Relaxed structures from a DFT study of interstitial S at the 1/2⟨110⟩ 60° dislocation in Pt (Fm-3m)

They can include metastable forms and reference structures, such as a clean host or a free molecule. Learned potentials proposed many of the starting structures, and made any amorphous part.

The defect in the dipole's cell (Pt630S), relaxed in PBEsol with the first 423 atoms held:
631
Lattice="42.2779 0 -0.6929 1.1936 27.1104 0.6847 0 0 8.3149" pbc="T T T"
Pt 19.886 1.14 -0.294
Pt 40.86 10.074 -0.264
Pt 42.398 12.442 -0.335
Pt 14.929 1.365 -0.198
Pt 28.166 5.28 -0.194
Pt 23.306 5.441 -0.23
Pt 25.012 7.633 -0.173
Pt 39.349 7.726 -0.17
Pt 36.134 9.88 -0.16
Pt 41.211 3.319 -0.053
Pt 33.006 5.25 -0.098
Pt 37.839 5.403 -0.083
Pt 29.799 7.508 -0.136
Pt 34.577 7.553 -0.115
Pt 26.667 9.852 -0.117
Pt 39.685 1.034 0.012
Pt 23.578 12.271 -0.046
Pt 20.491 14.74 0.061
Pt 6.497 8.136 0.16
Pt 19.104 19.406 0.208
Pt 20.867 21.591 0.25
Pt 3.283 10.302 0.276
Pt 1.832 7.935 0.397
Pt 19.376 26.111 0.375
Pt 3.902 3.552 0.641
Pt 0.425 5.613 0.55
Pt 2.385 1.282 0.67
Pt 5.384 5.79 0.67
Pt 7.409 1.505 0.841
Pt 42.799 23.824 0.782
Pt 22.359 1.022 1.047
Pt 17.409 1.259 1.143
Pt 24.053 3.176 1.091
Pt 40.049 12.33 1.115
Pt 41.607 14.702 1.062
Pt 12.444 1.446 1.191
Pt 19.124 3.394 1.151
Pt 9.064 3.68 1.159
Pt 30.59 5.237 1.244
Pt 25.738 5.352 1.16
Pt 20.866 5.542 1.173
Pt 15.929 5.752 1.247
Pt 27.405 7.556 1.227
Pt 22.625 7.728 1.214
Pt 41.734 7.829 1.162
Pt 38.498 9.97 1.181
Pt 14.135 3.605 1.255
Pt 35.419 5.313 1.308
Pt 40.266 5.507 1.277
Pt 10.762 5.854 1.346
Pt 32.19 7.507 1.269
Pt 36.963 7.631 1.253
Pt 17.899 7.949 1.26
Pt 13.284 8.148 1.343
Pt 29.034 9.793 1.27
Pt 24.306 9.941 1.27
Pt 19.616 10.17 1.302
Pt 42.171 1.156 1.377
Pt 38.747 3.204 1.353
Pt 8.763 8.133 1.436
Pt 14.958 10.408 1.369
Pt 21.236 12.392 1.36
Pt 16.558 12.638 1.411
Pt 2.049 26.11 1.411
Pt 7.009 26.345 1.436
Pt 10.299 10.499 1.458
Pt 11.866 12.784 1.473
Pt 18.149 14.861 1.467
Pt 13.451 15.044 1.499
Pt 8.742 15.061 1.545
Pt 19.773 17.083 1.526
Pt 15.062 17.283 1.539
Pt 10.327 17.362 1.539
Pt 7.154 19.589 1.536
Pt 3.893 21.74 1.505
Pt 8.726 21.892 1.52
Pt 5.439 24.047 1.453
Pt 5.625 10.413 1.583
Pt 7.17 12.741 1.56
Pt 4.032 14.919 1.631
Pt 5.595 17.263 1.58
Pt 2.381 19.417 1.591
Pt 16.719 19.502 1.596
Pt 11.931 19.631 1.558
Pt 13.566 21.857 1.617
Pt 10.327 24.161 1.561
Pt 4.186 8.041 1.68
Pt 0.937 10.184 1.742
Pt 2.468 12.557 1.679
Pt 0.869 17.07 1.684
Pt 18.426 21.693 1.653
Pt 20.14 23.853 1.695
Pt 15.229 24.049 1.711
Pt 21.849 25.993 1.715
Pt 11.971 26.372 1.709
Pt 16.908 26.219 1.792
Pt 2.878 5.714 1.933
Pt 1.406 3.435 2.005
Pt 4.893 1.414 2.082
Pt 41.839 25.987 2.124
Pt 6.46 3.672 2.175
Pt 42.398 12.442 2.437
Pt 19.886 1.14 2.478
Pt 9.943 1.492 2.474
Pt 21.594 3.28 2.498
Pt 23.306 5.441 2.541
Pt 40.859 10.074 2.507
Pt 14.929 1.365 2.573
Pt 16.637 3.508 2.587
Pt 28.166 5.28 2.577
Pt 18.411 5.65 2.59
Pt 8.079 5.824 2.644
Pt 29.799 7.508 2.636
Pt 25.012 7.633 2.599
Pt 39.349 7.726 2.602
Pt 20.252 7.835 2.617
Pt 36.134 9.88 2.612
Pt 41.211 3.319 2.719
Pt 11.615 3.668 2.662
Pt 33.006 5.25 2.674
Pt 37.839 5.403 2.688
Pt 13.394 5.828 2.683
Pt 34.577 7.553 2.657
Pt 15.576 8.061 2.684
Pt 26.667 9.852 2.654
Pt 21.955 10.049 2.667
Pt 17.285 10.295 2.717
Pt 23.578 12.271 2.726
Pt 39.685 1.034 2.783
Pt 11.017 8.177 2.773
Pt 12.629 10.482 2.798
Pt 18.898 12.518 2.77
Pt 14.214 12.732 2.826
Pt 20.491 14.74 2.833
Pt 2.986 23.939 2.84
Pt 4.534 26.236 2.789
Pt 6.497 8.136 2.932
Pt 7.97 10.47 2.898
Pt 9.519 12.784 2.899
Pt 15.803 14.967 2.87
Pt 11.096 15.078 2.904
Pt 17.423 17.193 2.923
Pt 7.96 17.331 2.938
Pt 12.695 17.344 2.923
Pt 4.767 19.512 2.939
Pt 9.541 19.634 2.925
Pt 1.466 21.637 2.916
Pt 6.312 21.83 2.886
Pt 11.142 21.902 2.95
Pt 7.883 24.131 2.87
Pt 9.486 26.403 2.935
Pt 3.283 10.302 3.048
Pt 4.817 12.664 3.001
Pt 6.387 15.004 2.968
Pt 3.231 17.173 3.01
Pt 19.104 19.406 2.98
Pt 14.325 19.58 2.967
Pt 20.867 21.591 3.021
Pt 15.994 21.783 3.035
Pt 12.779 24.121 3.044
Pt 1.679 14.814 3.077
Pt 17.681 23.958 3.103
Pt 19.376 26.111 3.147
Pt 1.832 7.935 3.169
Pt 14.443 26.308 3.173
Pt 0.425 5.613 3.322
Pt 2.385 1.282 3.441
Pt 3.902 3.552 3.412
Pt 5.385 5.79 3.442
Pt 7.409 1.505 3.613
Pt 42.799 23.824 3.553
Pt 22.359 1.022 3.818
Pt 41.607 14.702 3.833
Pt 17.409 1.259 3.915
Pt 24.053 3.176 3.863
Pt 19.124 3.394 3.923
Pt 9.064 3.68 3.931
Pt 25.738 5.352 3.931
Pt 20.866 5.543 3.944
Pt 41.734 7.829 3.933
Pt 40.049 12.33 3.886
Pt 12.444 1.446 3.963
Pt 14.135 3.605 4.027
Pt 30.59 5.237 4.016
Pt 40.266 5.507 4.048
Pt 15.929 5.752 4.018
Pt 32.19 7.507 4.04
Pt 27.405 7.556 3.998
Pt 36.963 7.631 4.025
Pt 22.625 7.728 3.986
Pt 17.9 7.949 4.032
Pt 29.034 9.793 4.042
Pt 24.306 9.941 4.042
Pt 38.498 9.97 3.953
Pt 42.171 1.156 4.149
Pt 38.747 3.204 4.125
Pt 35.419 5.313 4.079
Pt 10.763 5.854 4.118
Pt 13.284 8.148 4.114
Pt 19.616 10.17 4.074
Pt 14.958 10.408 4.14
Pt 21.236 12.392 4.132
Pt 8.763 8.133 4.208
Pt 10.299 10.499 4.23
Pt 16.558 12.638 4.183
Pt 11.866 12.784 4.245
Pt 18.149 14.861 4.239
Pt 5.439 24.047 4.225
Pt 2.049 26.11 4.182
Pt 7.009 26.345 4.208
Pt 7.17 12.741 4.331
Pt 13.451 15.044 4.271
Pt 8.742 15.061 4.316
Pt 19.773 17.083 4.298
Pt 15.062 17.283 4.311
Pt 10.327 17.362 4.311
Pt 7.153 19.589 4.308
Pt 11.931 19.631 4.33
Pt 3.893 21.74 4.277
Pt 8.726 21.892 4.292
Pt 10.327 24.161 4.332
Pt 5.625 10.413 4.355
Pt 2.468 12.557 4.45
Pt 4.032 14.919 4.403
Pt 5.595 17.263 4.352
Pt 2.381 19.417 4.362
Pt 16.719 19.502 4.367
Pt 18.426 21.693 4.425
Pt 13.566 21.857 4.389
Pt 4.186 8.041 4.452
Pt 0.937 10.184 4.514
Pt 0.869 17.07 4.456
Pt 20.14 23.853 4.467
Pt 15.229 24.049 4.482
Pt 21.849 25.992 4.487
Pt 11.971 26.372 4.48
Pt 16.908 26.219 4.564
Pt 2.878 5.714 4.705
Pt 1.406 3.435 4.777
Pt 4.894 1.414 4.854
Pt 6.46 3.672 4.947
Pt 41.839 25.987 4.895
Pt 19.886 1.14 5.25
Pt 9.943 1.492 5.246
Pt 42.398 12.442 5.208
Pt 14.929 1.365 5.345
Pt 21.594 3.28 5.27
Pt 28.166 5.28 5.349
Pt 23.306 5.441 5.313
Pt 40.859 10.074 5.279
Pt 16.638 3.508 5.359
Pt 11.615 3.668 5.433
Pt 33.006 5.25 5.445
Pt 18.412 5.65 5.362
Pt 8.079 5.824 5.416
Pt 29.799 7.508 5.408
Pt 25.012 7.633 5.37
Pt 34.577 7.553 5.428
Pt 39.349 7.726 5.373
Pt 20.252 7.835 5.389
Pt 26.667 9.852 5.426
Pt 36.134 9.88 5.384
Pt 21.955 10.049 5.439
Pt 41.211 3.319 5.491
Pt 37.839 5.403 5.46
Pt 13.394 5.828 5.455
Pt 15.576 8.061 5.456
Pt 11.017 8.177 5.545
Pt 17.285 10.295 5.489
Pt 23.578 12.271 5.498
Pt 18.898 12.518 5.542
Pt 39.685 1.034 5.555
Pt 12.629 10.482 5.569
Pt 14.214 12.732 5.597
Pt 20.491 14.74 5.604
Pt 15.803 14.967 5.641
Pt 2.986 23.939 5.612
Pt 7.883 24.131 5.642
Pt 4.534 26.236 5.56
Pt 6.497 8.136 5.703
Pt 7.97 10.47 5.67
Pt 9.519 12.784 5.67
Pt 6.387 15.004 5.739
Pt 11.096 15.078 5.675
Pt 17.423 17.193 5.695
Pt 7.96 17.331 5.71
Pt 12.695 17.344 5.695
Pt 4.767 19.512 5.711
Pt 9.541 19.634 5.697
Pt 14.325 19.58 5.739
Pt 1.465 21.637 5.688
Pt 6.312 21.83 5.658
Pt 11.142 21.902 5.722
Pt 9.486 26.403 5.706
Pt 3.283 10.302 5.819
Pt 4.817 12.664 5.772
Pt 1.679 14.814 5.848
Pt 3.231 17.173 5.782
Pt 19.104 19.406 5.751
Pt 20.867 21.591 5.793
Pt 15.994 21.783 5.807
Pt 12.779 24.121 5.815
Pt 1.832 7.935 5.94
Pt 17.68 23.958 5.875
Pt 19.376 26.111 5.919
Pt 14.443 26.308 5.944
Pt 0.425 5.613 6.093
Pt 2.385 1.282 6.213
Pt 3.902 3.552 6.184
Pt 5.385 5.79 6.213
Pt 42.799 23.824 6.325
Pt 7.409 1.505 6.384
Pt 22.359 1.022 6.59
Pt 24.053 3.176 6.634
Pt 41.607 14.702 6.605
Pt 17.409 1.259 6.687
Pt 12.444 1.446 6.735
Pt 19.124 3.394 6.695
Pt 9.064 3.68 6.702
Pt 25.738 5.352 6.703
Pt 20.866 5.543 6.716
Pt 41.734 7.829 6.705
Pt 38.498 9.97 6.725
Pt 40.049 12.33 6.658
Pt 14.135 3.605 6.798
Pt 30.59 5.237 6.788
Pt 40.266 5.507 6.82
Pt 15.929 5.752 6.79
Pt 32.19 7.507 6.812
Pt 27.405 7.556 6.77
Pt 36.963 7.631 6.797
Pt 22.625 7.728 6.758
Pt 17.9 7.949 6.803
Pt 29.034 9.793 6.814
Pt 24.306 9.941 6.814
Pt 19.616 10.17 6.846
Pt 42.171 1.156 6.921
Pt 38.747 3.204 6.897
Pt 35.419 5.313 6.851
Pt 10.762 5.854 6.889
Pt 13.284 8.148 6.886
Pt 14.958 10.408 6.912
Pt 21.236 12.392 6.904
Pt 8.763 8.133 6.98
Pt 10.299 10.499 7.002
Pt 16.558 12.638 6.954
Pt 11.866 12.784 7.017
Pt 18.149 14.861 7.011
Pt 13.451 15.044 7.042
Pt 3.893 21.74 7.048
Pt 5.439 24.047 6.996
Pt 2.049 26.11 6.954
Pt 7.009 26.345 6.979
Pt 5.625 10.413 7.126
Pt 7.17 12.741 7.103
Pt 8.742 15.061 7.088
Pt 19.773 17.083 7.07
Pt 5.595 17.263 7.123
Pt 15.062 17.283 7.083
Pt 10.327 17.362 7.083
Pt 2.381 19.417 7.134
Pt 16.719 19.502 7.139
Pt 7.153 19.589 7.08
Pt 11.931 19.631 7.101
Pt 8.726 21.892 7.063
Pt 10.327 24.161 7.104
Pt 4.186 8.041 7.224
Pt 2.468 12.557 7.222
Pt 4.032 14.919 7.174
Pt 0.869 17.07 7.227
Pt 18.426 21.693 7.196
Pt 13.566 21.857 7.16
Pt 20.14 23.853 7.239
Pt 0.937 10.184 7.286
Pt 15.229 24.049 7.254
Pt 21.849 25.992 7.259
Pt 16.908 26.219 7.336
Pt 11.971 26.372 7.252
Pt 1.406 3.435 7.549
Pt 2.878 5.714 7.477
Pt 4.893 1.414 7.625
Pt 6.46 3.672 7.718
Pt 41.839 25.987 7.667
Pt 9.943 1.492 8.018
Pt 21.594 3.28 8.042
Pt 16.637 3.508 8.131
Pt 18.411 5.65 8.134
Pt 11.615 3.668 8.205
Pt 8.079 5.824 8.187
Pt 13.393 5.828 8.227
Pt 20.252 7.835 8.16
Pt 15.576 8.061 8.227
Pt 21.955 10.049 8.211
Pt 11.017 8.177 8.317
Pt 17.285 10.295 8.261
Pt 12.629 10.482 8.341
Pt 18.898 12.518 8.314
Pt 4.533 26.236 8.332
Pt 7.97 10.47 8.442
Pt 14.214 12.732 8.369
Pt 9.519 12.784 8.442
Pt 15.803 14.967 8.413
Pt 11.096 15.078 8.447
Pt 6.312 21.83 8.429
Pt 2.986 23.939 8.384
Pt 7.883 24.131 8.414
Pt 4.817 12.664 8.544
Pt 6.387 15.004 8.511
Pt 17.423 17.193 8.467
Pt 7.96 17.331 8.482
Pt 12.695 17.344 8.467
Pt 4.767 19.512 8.483
Pt 9.541 19.634 8.468
Pt 14.325 19.58 8.511
Pt 1.465 21.637 8.46
Pt 11.142 21.902 8.493
Pt 9.485 26.403 8.478
Pt 1.679 14.814 8.62
Pt 3.231 17.173 8.554
Pt 15.994 21.783 8.578
Pt 17.68 23.958 8.647
Pt 12.779 24.121 8.587
Pt 14.443 26.308 8.716
Pt 24.831 0.919 -0.36
Pt 26.51 3.084 -0.263
Pt 29.778 0.729 -0.17
Pt 37.701 12.224 -0.218
Pt 34.57 14.373 -0.162
Pt 31.396 2.978 -0.103
Pt 31.402 9.767 -0.119
Pt 28.272 12.084 -0.081
Pt 32.99 12.055 -0.131
Pt 29.856 14.32 -0.07
Pt 31.428 16.548 -0.078
Pt 34.73 0.833 -0.005
Pt 36.289 3.109 -0.033
Pt 25.168 14.493 0.001
Pt 26.762 16.724 0.035
Pt 22.108 16.951 0.112
Pt 28.399 18.973 0.064
Pt 23.789 19.168 0.152
Pt 25.641 21.377 0.168
Pt 27.57 23.53 0.178
Pt 22.605 23.75 0.273
Pt 29.299 25.675 0.306
Pt 24.328 25.885 0.278
Pt 30.232 21.239 0.367
Pt 32.787 23.433 0.622
Pt 34.374 25.682 0.681
Pt 39.37 25.885 0.741
Pt 37.884 23.623 0.787
Pt 36.445 21.353 0.866
Pt 41.317 21.526 0.863
Pt 39.902 19.202 0.998
Pt 27.299 0.825 1.075
Pt 38.445 16.846 1.111
Pt 28.96 3.003 1.205
Pt 35.348 12.128 1.216
Pt 36.919 14.478 1.168
Pt 33.774 16.622 1.244
Pt 35.225 19 1.182
Pt 32.253 0.751 1.333
Pt 33.839 3.023 1.332
Pt 33.77 9.802 1.254
Pt 30.629 12.042 1.284
Pt 25.922 12.165 1.321
Pt 32.216 14.312 1.277
Pt 37.213 0.936 1.397
Pt 27.508 14.393 1.355
Pt 22.829 14.609 1.418
Pt 29.085 16.616 1.371
Pt 30.656 18.852 1.418
Pt 24.436 16.831 1.464
Pt 26.1 19.069 1.506
Pt 21.457 19.287 1.572
Pt 27.971 21.281 1.581
Pt 23.262 21.484 1.609
Pt 25.078 23.64 1.61
Pt 26.809 25.777 1.635
Pt 30.13 23.511 1.658
Pt 31.85 25.621 1.931
Pt 33.943 21.313 2.144
Pt 35.381 23.541 2.125
Pt 36.883 25.784 2.115
Pt 40.341 23.714 2.178
Pt 42.276 19.31 2.328
Pt 38.889 21.43 2.264
Pt 24.829 0.923 2.413
Pt 40.792 16.956 2.434
Pt 26.51 3.083 2.511
Pt 39.263 14.589 2.501
Pt 37.549 19.1 2.456
Pt 29.782 0.738 2.605
Pt 32.99 12.058 2.641
Pt 37.701 12.223 2.553
Pt 34.574 14.365 2.609
Pt 36.112 16.726 2.562
Pt 31.4 2.981 2.67
Pt 36.292 3.111 2.738
Pt 31.401 9.77 2.653
Pt 28.272 12.086 2.691
Pt 29.858 14.33 2.705
Pt 31.431 16.589 2.703
Pt 32.922 18.937 2.66
Pt 34.73 0.832 2.767
Pt 25.168 14.493 2.774
Pt 26.759 16.722 2.81
Pt 28.393 18.982 2.843
Pt 31.263 21.302 2.826
Pt 22.108 16.953 2.884
Pt 23.796 19.176 2.93
Pt 25.669 21.391 2.991
Pt 27.577 23.543 2.966
Pt 22.604 23.751 3.046
Pt 24.327 25.887 3.048
Pt 29.298 25.698 3.084
Pt 32.813 23.435 3.374
Pt 34.367 25.675 3.459
Pt 39.365 25.883 3.511
Pt 36.457 21.349 3.628
Pt 41.325 21.526 3.633
Pt 37.875 23.622 3.556
Pt 39.904 19.202 3.768
Pt 27.305 0.823 3.852
Pt 36.919 14.474 3.94
Pt 38.448 16.842 3.885
Pt 35.223 19.002 3.926
Pt 28.961 3.003 3.978
Pt 33.769 9.799 4.024
Pt 35.349 12.117 3.989
Pt 32.214 14.313 4.045
Pt 33.783 16.603 3.999
Pt 32.25 0.747 4.106
Pt 33.841 3.024 4.103
Pt 30.629 12.047 4.055
Pt 25.922 12.165 4.093
Pt 27.511 14.4 4.126
Pt 29.092 16.649 4.142
Pt 30.657 18.976 4.122
Pt 37.212 0.937 4.168
Pt 22.829 14.608 4.19
Pt 24.435 16.83 4.236
Pt 26.117 19.078 4.276
Pt 21.461 19.289 4.343
Pt 28.38 21.322 4.279
Pt 23.268 21.487 4.388
Pt 30.141 23.466 4.361
Pt 25.076 23.652 4.385
Pt 26.81 25.784 4.408
Pt 31.833 25.603 4.696
Pt 33.98 21.287 4.893
Pt 35.395 23.535 4.896
Pt 40.345 23.716 4.946
Pt 36.884 25.786 4.886
Pt 38.905 21.428 5.029
Pt 42.277 19.31 5.101
Pt 24.831 0.923 5.184
Pt 40.793 16.957 5.207
Pt 37.553 19.093 5.223
Pt 26.511 3.084 5.282
Pt 37.702 12.222 5.325
Pt 39.263 14.588 5.273
Pt 36.11 16.721 5.333
Pt 29.783 0.728 5.379
Pt 31.398 2.978 5.441
Pt 31.4 9.769 5.424
Pt 32.989 12.049 5.412
Pt 34.573 14.357 5.377
Pt 32.952 18.856 5.365
Pt 34.73 0.834 5.539
Pt 36.292 3.112 5.51
Pt 28.271 12.088 5.461
Pt 29.855 14.333 5.475
Pt 25.168 14.491 5.545
Pt 31.427 16.579 5.454
Pt 31.239 21.334 5.474
Pt 26.761 16.721 5.579
Pt 28.405 18.988 5.594
Pt 22.108 16.952 5.655
Pt 23.799 19.174 5.697
Pt 25.722 21.392 5.708
Pt 27.589 23.541 5.712
Pt 22.602 23.753 5.818
Pt 24.327 25.889 5.822
Pt 29.307 25.677 5.852
Pt 32.836 23.454 6.134
Pt 34.375 25.679 6.23
Pt 37.895 23.627 6.323
Pt 39.373 25.888 6.281
Pt 36.49 21.345 6.387
Pt 41.321 21.526 6.406
Pt 39.902 19.202 6.544
Pt 27.304 0.816 6.621
Pt 28.96 3.001 6.748
Pt 36.918 14.475 6.713
Pt 38.445 16.844 6.657
Pt 35.229 18.989 6.685
Pt 33.77 9.798 6.798
Pt 30.628 12.041 6.826
Pt 35.348 12.123 6.761
Pt 32.215 14.304 6.811
Pt 33.777 16.597 6.772
Pt 32.243 0.743 6.875
Pt 37.217 0.942 6.939
Pt 33.837 3.023 6.875
Pt 25.92 12.16 6.865
Pt 27.507 14.39 6.897
Pt 29.09 16.631 6.915
Pt 30.661 18.87 6.872
Pt 22.829 14.609 6.961
Pt 24.438 16.831 7.006
Pt 26.114 19.072 7.039
Pt 28.115 21.292 7.015
Pt 21.456 19.287 7.113
Pt 23.267 21.483 7.143
Pt 30.108 23.427 7.131
Pt 25.079 23.644 7.147
Pt 26.809 25.778 7.176
S 31.978 20.752 7.479
Pt 31.83 25.58 7.473
Pt 34.093 21.335 7.715
Pt 35.434 23.572 7.665
Pt 40.345 23.715 7.721
Pt 36.903 25.799 7.657
Pt 38.892 21.429 7.81
Pt 42.276 19.31 7.872
Pt 39.263 14.589 8.045
Pt 40.792 16.957 7.978
Pt 37.54 19.103 8.002
Pt 36.106 16.732 8.106
Pt 32.947 18.834 8.23
